Simulation summary

crystal	symmetry	system	functional	remark	result
a-In-Ga-O (cation ratio In:Ga = 1:5)	-	O atom (neighbours Ga at 1.88 Å (which has 5 O), Ga at 1.91 Å (4 O), Ga at 2.00 Å (4 O); 2.5 Å from the defect) at interstitial H (charge -1; as H on metal; nearest metals Ga at 1.6 Å, Ga at 2.3 Å, Ga at 2.4 Å, Ga at 2.8 Å and Ga at 3.0 Å)	HSE06 ΔSCF on r²SCAN geometries	not checked against measurements; a learned potential made the glass; usually not the lowest form at this charge; without the cell's charged background, about 0.2 eV higher per unit of positive charge	core-level O 1s binding-energy shift (relative to its element's mean in the defect-free film) -0.53 eV
cubic Sc2O3	Ia-3	Zr on Sc's site next to Zr on Sc's site, charge -2, on the Sc site with 6 O at 2.08 to 2.16 Å, atom: O with 2 Sc at 2.01 to 2.15 Å and 2 Zr at 2.04 to 2.14 Å, 2.0 Å from the defect	PBEsol ΔSCF on r²SCAN geometries	such values missed their lab check	core-level O 1s binding-energy shift (relative to the perfect crystal) -0.03 eV
amorphous In-Ga-Zn oxide (In:Ga:Zn = 4:2:3)	-	O atom (of those within 4 Å) whose 1s level changes most at an O vacancy holding one H (charge -1; with two electrons trapped on metals)	LAK ΔSCF on r²SCAN geometries	not checked against measurements; a learned potential made the glass; without the cell's charged background, about 0.2 eV higher per unit of positive charge; most sites may ionize in a larger cell; some sites include a lasting rearrangement of the glass; most sites are probably less stable than at charge +1	core-level O 1s binding-energy shift (relative to its element's mean in the defect-free film, mean over 23 sites) -0.50 eV; core-level O 1s binding-energy shift (relative to its element's mean in the defect-free film, lowest of 23 sites) -1.75 eV; core-level O 1s binding-energy shift (relative to its element's mean in the defect-free film, highest of 23 sites) 0.60 eV; core-level O 1s binding-energy shift (relative to its element's mean in the defect-free film, mean over the 3 sites where it's bonded to 2 In, 1 Ga and 1 Zn) -0.21 eV; core-level O 1s binding-energy shift (relative to its element's mean in the defect-free film, mean over the 5 sites where it's bonded to 3 In) -0.96 eV; core-level O 1s binding-energy shift (relative to its element's mean in the defect-free film, mean over the 3 sites where it's bonded to 1 In, 1 Ga and 1 Zn) -0.50 eV
bare θ-TaN(0001), ending in Ta	-	O atom (in C6MoO6; bonded to C; one of 2 alike) of reacted Mo(CO)6 (split into C5MoO5 (on Ta) and CO (on Ta)), coverage 1.12 × 10¹⁴ cm⁻²	PBEsol ΔSCF on r²SCAN+rVV10 geometries	not checked against measurements; the surface is metastable, as it has a lower form; other products may be lower; a charge-transfer final state, so the main line may lie higher	core-level O 1s binding-energy shift (relative to O bonded to C in gaseous hexacarbonylmolybdenum, after adding the adsorbate-free surface's work function) -1.98 eV
HfO₂(1̄11) (monoclinic, clean surface)	-	O atom (bonded to C and Si) of intact adsorbed Si(OEt)4, coverage 0.76 × 10¹⁴ cm⁻²	HSE06 ΔSCF on r²SCAN+rVV10 geometries	not checked against measurements	core-level O 1s binding-energy shift (relative to O bonded to C and Si in gaseous Si(OEt)4) -0.21 eV
SiO₂ film on (11̄00)-oriented 4H-SiC	-	O atom (bonded to 1 H at 1.00 Å, 1 C at 1.52 Å and 1 Si at 1.84 Å; bonded to the added H; 1.1 Å into the amorphous SiO2 from the interface) at interstitial H (charge +1; 1.3 Å into the amorphous SiO2 from the interface) in a stack	r²SCAN ΔSCF on HSE06 geometries	atoms' shifts narrowly missed their lab check; one small model of the interface	core-level O 1s binding-energy shift (relative to the mean line inside the amorphous SiO2 without the defect) 2.67 eV
non-crystalline Ga₂O₃	-	O atom (neighbours Ga at 1.83 Å (which has 4 O), Ga at 1.89 Å (5 O), Ga at 2.01 Å (6 O)), pristine structure from quench run 6	r²SCAN ΔSCF	not checked against measurements; a learned potential made the glass	core-level O 1s binding-energy shift (relative to its element's mean in the defect-free film) -0.04 eV
a-In-Zn-O (cation ratio In:Zn = 2:1)	-	O atom (neighbours Zn at 2.03 Å (which has 4 O), In at 2.17 Å (5 O), In at 2.18 Å (5 O), In at 2.31 Å (5 O)), pristine structure from quench run 4	LAK ΔSCF on r²SCAN geometries	not checked against measurements; a learned potential made the glass	core-level O 1s binding-energy shift (relative to its element's mean in the defect-free film) 0.57 eV
amorphous Ga-Zn oxide (Ga:Zn = 1:5)	-	O atom (neighbours Ga at 1.81 Å (which has 4 O), Zn at 1.95 Å (4 O), Zn at 1.95 Å (4 O); 3.18 Å from the defect) at an O vacancy holding one H (charge +1; as H on metal; the missing O was bonded to 1 Ga and 3 Zn; nearest metals Zn at 1.7 Å, Zn at 2.1 Å, Zn at 2.2 Å, Ga at 3.0 Å and Zn at 3.4 Å)	r²SCAN ΔSCF	not checked against measurements; a learned potential made the glass; without the cell's charged background, about 0.2 eV higher per unit of positive charge	core-level O 1s binding-energy shift (relative to its element's mean in the defect-free film) -0.36 eV
SiO₂/Si(001) (model 2)	-	O atom (bonded to 2 Si at 1.62 Å with an angle of 124°; 3.3 Å from the defect's centre; 5.0 Å into the amorphous SiO2 from the other interface) at an O vacancy (charge 0; 5.2 Å into the amorphous SiO2 from the interface) in a stack	r²SCAN ΔSCF on HSE06 geometries	atoms' shifts narrowly missed their lab check; one small model of the interface	core-level O 1s binding-energy shift (relative to the mean line inside the amorphous SiO2 without the defect) 0.01 eV
a-In-Ga-O (cation ratio In:Ga = 1:2)	-	O atom (neighbours Ga at 1.92 Å (which has 5 O), In at 2.13 Å (6 O), In at 2.20 Å (5 O); 3.28 Å from the defect) at an O vacancy holding one H (charge -1; as H on metal; the missing O was bonded to 2 In and 2 Ga; nearest metals In at 1.8 Å, Ga at 2.0 Å, In at 2.1 Å, Ga at 2.5 Å and Ga at 3.7 Å)	r²SCAN ΔSCF	not checked against measurements; a learned potential made the glass; metals trap two of the electrons, and in HSE06 such forms are almost never as stable as charge +1; without the cell's charged background, about 0.2 eV higher per unit of positive charge	core-level O 1s binding-energy shift (relative to its element's mean in the defect-free film) -1.01 eV
bixbyite-phase In₂O₃(111) after hydroxylation, with 3.4 OH/nm² in bridging positions	-	O atom (in C5H7O2; bonded to C, and to In of the surface; one of 2 alike) of reacted acetylacetone (enol) (split into C5H7O2 (on In) and H (on O)), coverage 0.56 × 10¹⁴ cm⁻²	PBEsol ΔSCF on r²SCAN+rVV10 geometries	not checked against measurements; other products may be lower	core-level O 1s binding-energy shift (relative to O bonded to C in gaseous Hacac) -1.42 eV
a-HfO₂/a-InGa₃Zn₂O₈ stack	-	O atom (bonded to 1 Zn at 2.06 Å and 3 Hf at 2.15 to 2.20 Å; 4.7 Å from the defect's centre; 2.6 Å into the amorphous HfO2 from the interface) at an O vacancy (charge +2; 5.8 Å into the amorphous HfO2 from the interface) in a stack	HSE06 ΔSCF	atoms' shifts narrowly missed their lab check; one small model of the interface	core-level O 1s binding-energy shift (relative to the mean line inside the amorphous HfO2 without the defect) 1.03 eV
a-Ga-Zn-O (cation ratio Ga:Zn = 1:2)	-	O atom (of those within 4 Å) whose 1s level changes most at an O vacancy holding two H (charge 0)	LAK ΔSCF on r²SCAN geometries	not checked against measurements; a learned potential made the glass; some sites include a lasting rearrangement of the glass	core-level O 1s binding-energy shift (relative to its element's mean in the defect-free film, mean over 7 sites) -0.21 eV; core-level O 1s binding-energy shift (relative to its element's mean in the defect-free film, lowest of 7 sites) -1.17 eV; core-level O 1s binding-energy shift (relative to its element's mean in the defect-free film, highest of 7 sites) 0.23 eV; scatter (1σ) of the core-level O 1s binding-energy shift (over 7 sites) 0.49 eV
HfO₂ (amorphous) on MoS₂ (monolayer)	-	O atom (bonded to 3 Hf at 2.02 to 2.13 Å; 1.8 Å from the defect's centre; 3.3 Å into the amorphous HfO2 from the interface) at an O vacancy (charge +2; 4.2 Å into the amorphous HfO2 from the interface) in a stack	HSE06 ΔSCF on HSE06+D3(BJ) geometries	atoms' shifts narrowly missed their lab check; one small model of the interface	core-level O 1s binding-energy shift (relative to the same atom without the defect) 1.15 eV
Al₂O₃/GaN(0001)	-	O atom (bonded to 3 Al at 1.73 to 1.86 Å; 2.4 Å from the defect's centre; 3.4 Å into the amorphous Al2O3 from the interface at the N face (000-1) of GaN) at interstitial H (charge -1; 5.2 Å into the amorphous Al2O3 from the interface at the Ga face (0001) of GaN) in a stack	r²SCAN ΔSCF on HSE06 geometries	atoms' shifts narrowly missed their lab check; one small model of the interface; the glass has partly ordered; atoms move off their sites	core-level O 1s binding-energy shift (relative to the mean line inside the amorphous Al2O3 without the defect) -1.86 eV
Al2O3 on Si(001)	-	O atom (bonded to 3 Al at 1.70 to 1.95 Å; 3.8 Å from the defect's centre; 2.8 Å into the amorphous Al2O3 from the interface) at interstitial H (charge -1; 0.9 Å into the Si from the interface) in a stack	r²SCAN ΔSCF on HSE06 geometries	atoms' shifts narrowly missed their lab check; one small model of the interface	core-level O 1s binding-energy shift (relative to the same atom without the defect) 1.00 eV
antiferrodistortive SrTiO₃	-	Au at the Ti position, charge -3, atom: O with 1 Ti at 1.86 Å, 1 Au at 1.98 Å and 2 Sr at 2.36 to 2.45 Å, 2.0 Å from the defect	HSE06 ΔSCF on r²SCAN geometries	such values missed their lab check	core-level O 1s binding-energy shift (relative to the same site in the perfect crystal) 0.05 eV; core-level O 1s binding-energy shift (relative to the mean over O's sites in the perfect crystal) 0.05 eV
amorphous Al2O3 on amorphous InGaZn4O7	-	O atom (bonded to 3 Zn at 1.88 to 2.00 Å and 1 Sn at 2.24 Å; bonded to the added Sn; 6.1 Å into the amorphous InGaZn4O7 from the other interface) at Sn on Zn's site with added H (charge +1; 6.2 Å into the amorphous InGaZn4O7 from the interface) in a stack	PBEsol ΔSCF on HSE06 geometries	atoms' shifts narrowly missed their lab check; one small model of the interface; includes a wider rearrangement of the stack	core-level O 1s binding-energy shift (relative to the same atom without the defect) 0.21 eV; initial-state part of the O 1s shift (relative to the same atom without the defect) 0.44 eV; final-state (screening) part of the O 1s shift (relative to the same atom without the defect) -0.23 eV
a-Ga-Zn-O (cation ratio Ga:Zn = 1:1)	-	O atom (neighbours Ga at 1.80 Å (which has 4 O), Ga at 1.88 Å (4 O), Zn at 1.95 Å (5 O)), pristine structure from quench run 4	HSE06 ΔSCF on r²SCAN geometries	not checked against measurements; a learned potential made the glass	core-level O 1s binding-energy shift (relative to its element's mean in the defect-free film) 0.06 eV
amorphous indium gallium zinc oxide with an atomic ratio of In:Ga:Zn = 1:3:2	-	O atom (of those within 4 Å) whose 1s level changes most at an O vacancy holding one H (charge +1)	r²SCAN ΔSCF	not checked against measurements; a learned potential made the glass; without the cell's charged background, about 0.2 eV higher per unit of positive charge; some sites include a lasting rearrangement of the glass	core-level O 1s binding-energy shift (relative to its element's mean in the defect-free film, mean over 24 sites) 0.32 eV; core-level O 1s binding-energy shift (relative to its element's mean in the defect-free film, lowest of 24 sites) -0.88 eV; core-level O 1s binding-energy shift (relative to its element's mean in the defect-free film, highest of 24 sites) 1.13 eV; core-level O 1s binding-energy shift (relative to its element's mean in the defect-free film, mean over the 6 sites where it's bonded to 2 Ga and 1 Zn) 0.13 eV; core-level O 1s binding-energy shift (relative to its element's mean in the defect-free film, mean over the 3 sites where it's bonded to 1 In and 2 Ga) 0.45 eV
low-density amorphous structure of InGaZnO₄ at 5.53 grams per cubic centimetre	-	O atom (neighbours Ga at 1.86 Å (which has 5 O), Zn at 2.08 Å (5 O), In at 2.25 Å (5 O); 3.36 Å from the defect) at an O vacancy with one H 3.2 Å away (charge -1; as H on metal; the missing O was bonded to 3 In and 1 Ga; the metals nearest to the vacant site are Zn at 1.4 Å, In at 1.8 Å, In at 2.3 Å, Ga at 3.0 Å and Ga at 3.5 Å)	r²SCAN ΔSCF	not checked against measurements; a learned potential made the glass; metals trap two of the electrons, and in HSE06 such forms are almost never as stable as charge +1; includes a lasting rearrangement of the glass; without the cell's charged background, about 0.2 eV higher per unit of positive charge	core-level O 1s binding-energy shift (relative to its element's mean in the defect-free film) -1.27 eV
β-Si₃N₄ (101̄0) with surface densities of 4.5 nm⁻² for NH₂ and 4.5 nm⁻² for NH	-	O atom (bonded to N and Si of the surface) of adsorbed atomic O, coverage 0.76 × 10¹⁴ cm⁻²	HSE06 ΔSCF on r²SCAN+rVV10 geometries	not checked against measurements; at best metastable, as a reacted form is lower; a bond of the surface opens; less sure, as electrons probably drifted into a level that the hole pulls down	core-level O 1s binding-energy shift (relative to O bonded to 2 H in gaseous H2O) -3.43 eV
orthorhombic HfO2(100) on amorphous Al2O3	-	O atom (bonded to 1 Al at 1.75 Å and 2 Hf at 2.10 to 2.13 Å; at the interface) in a stack	r²SCAN ΔSCF on HSE06 geometries	atoms' shifts narrowly missed their lab check; one small model of the interface	core-level O 1s binding-energy shift (relative to the mean line inside the atom's own layer) -0.86 eV
(001) silicon with ZrO₂ over an interlayer of SiO₂	-	O atom (bonded to 2 Si at 1.62 to 1.69 Å with an angle of 140°; 3.4 Å from the defect's centre; 1.0 Å into the amorphous SiO2 from the Si/SiO2 interface at the channel's upper face) at a Si dangling bond (backed by three Si) (charge -1; 0.2 Å into the Si from the Si/SiO2 interface at the channel's upper face) in a stack	PBEsol ΔSCF on HSE06 geometries	atoms' shifts narrowly missed their lab check; one small model of the interface	core-level O 1s binding-energy shift (relative to the same atom without the defect) -0.44 eV; initial-state part of the O 1s shift (relative to the same atom without the defect) -0.44 eV; final-state (screening) part of the O 1s shift (relative to the same atom without the defect) 0.00 eV
cubic Y₂O₃	-	complex of Zr at the Y position and the H interstitial, charge 0, on the Y site with 6 O at 2.28 Å, atom: O with 1 Zr at 2.15 Å and 3 Y at 2.30 to 2.39 Å, 2.1 Å from the defect	PBEsol ΔSCF on r²SCAN geometries	such values missed their lab check	core-level O 1s binding-energy shift (relative to the perfect crystal) 0.29 eV
Al2O3 on Al0.25Ga0.75N(0001)	-	O atom (bonded to 3 Al at 1.79 to 1.83 Å; 3.2 Å from the defect's centre; 2.9 Å into the amorphous Al2O3 from the interface at the Ga face (0001) of Al0.25Ga0.75N) at a Ga dangling bond (backed by three N) with added F (charge 0; 0.2 Å into the Al0.25Ga0.75N from the interface at the Ga face (0001) of Al0.25Ga0.75N) in a stack	HSE06 ΔSCF	atoms' shifts narrowly missed their lab check; one small model of the interface; the glass has partly ordered	core-level O 1s binding-energy shift (relative to the same atom without the defect) -0.29 eV
SiO₂/GaN(11̄00)	-	O atom (bonded to 1 Si at 1.60 Å and 1 Ga at 1.84 Å with an angle of 130°; 5.0 Å from the defect's centre; 0.9 Å into the amorphous SiO2 from the interface) at an N vacancy (charge +1; 3.4 Å into the GaN from the interface) in a stack	HSE06 ΔSCF	atoms' shifts narrowly missed their lab check; one small model of the interface	core-level O 1s binding-energy shift (relative to the same atom without the defect) 0.58 eV
HfO₂/SiO₂ (both amorphous) between (001)-oriented TiN electrodes with O added at an areal density of 1.7 nm⁻²	-	O atom (bonded to 3 Hf at 1.98 to 2.45 Å; 2.7 Å from the defect's centre; 2.6 Å into the amorphous HfO2 from the electrode's outer plane) at a Ti vacancy (in the electrode's outer plane against the amorphous HfO2) in a stack	PBEsol ΔSCF on r²SCAN geometries	atoms' shifts narrowly missed their lab check; one small model of the interface; the stack has a lower, rebuilt form	core-level O 1s binding-energy shift (relative to the same atom without the defect) -0.07 eV; initial-state part of the O 1s shift (relative to the same atom without the defect) -0.36 eV; final-state (screening) part of the O 1s shift (relative to the same atom without the defect) 0.29 eV
pristine copper (111) substrate	-	O atom (bonded to 3 Cu of the surface) of the adsorbed product of the step MoO2Cl2 → MoOCl2* + O*, coverage 1.14 × 10¹⁴ cm⁻²	RPBE ΔSCF on r²SCAN+rVV10 geometries	not checked against measurements; not fully relaxed in its magnetic state; the product may have lower forms	core-level O 1s binding-energy shift (relative to O bonded to Mo in gaseous MoO2Cl2, after adding the adsorbate-free surface's work function) -4.80 eV
monoclinic ZrO2	P21/c	Ge on Zr's site next to Ta on Zr's site, charge +1, atom: O with 1 Ge at 1.93 Å, 1 Ta at 2.11 Å and 1 Zr at 2.22 Å, 1.9 Å from the defect	HSE06 ΔSCF on r²SCAN geometries	such values missed their lab check	core-level O 1s binding-energy shift (relative to the same site in the perfect crystal) 0.60 eV; core-level O 1s binding-energy shift (relative to the mean over O's sites in the perfect crystal) 0.35 eV
a-In-Ga-O (cation ratio In:Ga = 2:1)	-	O atom (neighbours Ga at 1.89 Å (which has 6 O), In at 2.23 Å (6 O), In at 2.26 Å (6 O), In at 2.28 Å (4 O); 3.51 Å from the defect) at an O vacancy (charge 0; the missing O was bonded to 2 In and 2 Ga; nearest metals In at 1.7 Å, Ga at 1.7 Å, In at 2.1 Å, Ga at 2.9 Å and Ga at 3.6 Å)	HSE06 ΔSCF on r²SCAN geometries	not checked against measurements; a learned potential made the glass; includes a lasting rearrangement of the glass	core-level O 1s binding-energy shift (relative to its element's mean in the defect-free film) -0.49 eV